HSE06-D3(BJ)//r2SCAN+rVV10 run on clean (2×2)-reconstructed InN(0001) with indium adatoms, neutral As atom on N's site, 1.30 nm² supercell (remark: r2SCAN+rVV10 missed its lab check) finished: segregation energy from the 6th to the 2nd atomic layer, negative if favorable = -0.94 eV
RPBE//r2SCAN+rVV10 run on clean InSb(110), neutral Ge atom on In's site, 1.80 nm² cell (remark: r2SCAN+rVV10 missed its lab check; its electronic state is in doubt) finished: segregation energy from the 6th to the 2nd atomic layer, negative if favorable = -0.02 eV
RPBE//r2SCAN+rVV10 run on GaN(000-1):H, neutral Sn atom on Ga's site, 0.75 ML H coverage, 1.05 nm² surface cell (remark: r2SCAN+rVV10 missed its lab check; the polar slab has an unscreened field) finished: segregation energy from the 6th to the 2nd atomic layer, negative if favorable = 0.00 eV, segregation energy to the 4th atomic layer from the 6th (negative = energetically favored) = -0.10 eV